Crystal & Space group & Functional & Result \\
\hline
Cl2Pa2Rb3Se5 & I4/mmm & r2SCAN+rVV10 & EFG tensor eigenvalue Vzz for Cl 3.36 ×10²¹ V/m²; ηQ(Cl) 0.00; size of the Cl NMR quadrupolar coupling CQ 6.64 MHz; highest zero-field quadrupole resonance frequency of the Cl nuclei 3.32 MHz \\
C11H15AgCl2N2O6S & P21 & r2SCAN+rVV10 & EFG tensor eigenvalue Vzz for Ag -16.9 ×10²¹ V/m²; ηQ(Ag) 0.64; EFG tensor eigenvalue Vzz for S 0.98 ×10²¹ V/m²; ηQ(S) 0.61; size of the S NMR quadrupolar coupling CQ 1.64 MHz; highest zero-field quadrupole resonance frequency of the S nuclei 0.867 MHz \\
PPd3Sr & Cm & DFT (r2SCAN) & EFG tensor eigenvalue Vzz for P -1.82 ×10²¹ V/m²; ηQ(P) 1 \\
CuLaNi3Zn & P2/m & DFT (r2SCAN) & EFG tensor eigenvalue Vzz for La 8.31 ×10²¹ V/m²; ηQ(La) 0.51; size of the La NMR quadrupolar coupling CQ 41.4 MHz; highest zero-field quadrupole resonance frequency of the La nuclei 8.64 MHz; EFG tensor eigenvalue Vzz for Cu 5.45 ×10²¹ V/m²; ηQ(Cu) 0.60 \\